Calculated properties

## CrFeNi2 [Pmma, no. 51]
DFT (r2SCAN) results
net magnetization: 0.00 Bohr magnetons per atom